| Formula | Case | Theory | CBM depth below vacuum [eV] |
|---|---|---|---|
| Sn2SeTe | sheet | DFT (PBEsol) | 3.53 |